Calculated properties

With r2SCAN+rVV10, we obtain for AlCuNi6 (P4/mmm, No. 123) a formation energy per atom of -0.17 eV atom⁻¹.

Calculations on a dilute Cu impurity in Zr2GeN (P6_3/mmc, No. 194) with r2SCAN yield an enthalpy of dissolution per Cu atom of 0.82 eV, an enthalpy of solution of Cu at saturation of 0.98 eV, a volume change per Cu solute atom of -1.6 Å^3 and a change in heat of solution ΔH_sol on going from the elemental reference to saturation of 0.16 eV.

Calculations on Mn7BeBa16I48 (P-1, No. 2) with r2SCAN+U+rVV10 (remark: the magnetic order is undecided) yield a magnetization M of 0.07 μ_B/atom.

With r2SCAN, we obtain for Bi2CoTm6 (P-62m, No. 189) a compression modulus of 64 GPa.

With r2SCAN, we obtain for Cu6SnGe (Pmm2) a formation energy per atom of 0.04 eV atom⁻¹.

Calculations on monoclinic Nb2SrO6 with r2SCAN yield a compression modulus of 120 GPa.

With r2SCAN, we obtain for a (10-1)-oriented Pt3Si surface (C2/m, No. 12) a surface energy per unit area of 1.58 J/m2.

Calculations on Na3AgIn2 (Fd-3m) with r2SCAN yield a formation energy per atom of -0.20 eV atom⁻¹.

Calculations on monoclinic ZrLi2O3 (C2/c, No. 15) with r2SCAN yield a magnetization M of 0.00 μ_B/atom.

With r2SCAN+rVV10, we obtain for InCuTi2 (I4/mmm, No. 139) an atomic volume of 16.4 Å³/atom.

With r2SCAN+rVV10, we obtain for PbS3 (Aea2, No. 41) a theoretical density of 5.14 g/cm³, an energy relative to competing phases of 70 meV atom⁻¹ and an atomisation energy per atom of 3.35 eV atom⁻¹.

With r2SCAN, we obtain for a S_i center in AlZr2C MAX phase a net spin moment change of the simulation cell after inserting one sulfur atom of 0.00 μB.

With a search for surface states (r2SCAN), we obtain for 14H-SiC (remark: may differ on a face or cut of like energy) a computed extent of unoccupied surface states into the band gap of 0.72 eV, a computed extension of filled surface states into the gap from the valence band edge of 0.46 eV and a computed energy range of the band gap covered by surface states of 1.18 eV.

Calculations on InAg3Li (P2_1/m, No. 11) with r2SCAN yield a magnetization M of 0.00 μ_B/atom.

With r2SCAN, we obtain for a (0001)-oriented SnMg2N surface (P6_3/mmc, No. 194) a surface energy per unit area of 0.77 J/m2.

With r2SCAN+rVV10, we obtain for Ni2LuGe2 (I4/mmm, No. 139) a formation energy per atom of -0.67 eV atom⁻¹.